Simulation summary

[PBEsol (partly with r2SCAN force constants) + T-matrix and Boltzmann transport] cubic boron monoarsenide [#216], substitutional phosphorus impurity at the boron site, +2 charge state, 1 × 10²⁰ defects per cm³, excluding phonon scattering by free carriers (remark: the same calculation in r2SCAN missed its lab check on dopants that give free carriers; from a small supercell, whose images affect the defect strongly): 200 K lattice thermal conductivity = 365 W/m-K, 400 K lattice thermal conductivity = 222 W/m-K, 600 K lattice thermal conductivity = 161 W/m-K
[r2SCAN + T-matrix and Boltzmann transport] zinc blende aluminum monophosphide, substitutional zinc impurity at the aluminum site, -1 charge state, 1 × 10²⁰ defects per cm³, excluding phonon scattering by free carriers (remark: this method missed its lab check on dopants that give free carriers; the defect's scattering is probably a little low): 200 K lattice thermal conductivity = 81.3 W/m-K, 400 K lattice thermal conductivity = 43.8 W/m-K, 600 K lattice thermal conductivity = 30.5 W/m-K
[PBEsol (partly with r2SCAN force constants) + T-matrix and Boltzmann transport] wurtzite BeO [P63mc], P on Be's site, charge +3, no free-carrier scattering, 1e20 defects/cm³, averaged over directions (remark: the same calculation in r2SCAN missed its lab check on dopants that give free carriers; the defect's scattering is probably a little low; from a small supercell, whose images affect the defect strongly; the force constants are rough): 200 K lattice thermal conductivity = 239 W/m-K, 400 K lattice thermal conductivity = 119 W/m-K, 600 K lattice thermal conductivity = 86.9 W/m-K
[PBEsol (partly with r2SCAN force constants) + T-matrix and Boltzmann transport] corundum-type gallia, substitutional germanium impurity at the gallium site, charge state +1, free-carrier scattering neglected, defect concentration 1 × 10²⁰ cm⁻³, directionally averaged (remark: the same calculation in r2SCAN missed its lab check on dopants that give free carriers; the defect's scattering is probably a little low): 200 K lattice thermal conductivity = 25.6 W/m-K, 400 K lattice thermal conductivity = 10.8 W/m-K, 600 K lattice thermal conductivity = 7.00 W/m-K